First-principles data

PaSc3Tc3 (R3m) by r2SCAN -> unscreened plasma energy of free electrons 3.40 eV, least unscreened plasma energy over polarisations 3.24 eV, lowest plasmon 13.56 eV, sunlight absorbed by an opaque piece 44 %, daylight through a 10 nm film 15 %, width of hyperbolic range 0.00 eV
K5UO5 (C2/m) by r2SCAN+U shifted to the HSE06 gap -> refractive index at long wavelengths 1.74, electronic permittivity 3.04, refractive index at 589 nm 1.78, birefringence at long wavelengths 0.055, birefringence at 589 nm 0.055, onset of direct absorption at 1 per μm 4.11 eV